First-principles data

HSE06 ΔSCF on r2SCAN+rVV10 geometries run on clean GaAs(110), F atom (bonded to Mo; one of 6 alike) of intact adsorbed MoF6, adsorption density 0.74 nm⁻² (remark: not checked against measurements; less sure, as electrons probably drifted into a level that the hole pulls down) finished: core-level F 1s binding-energy shift (relative to F bonded to Mo in gaseous MoF6) = -3.57 eV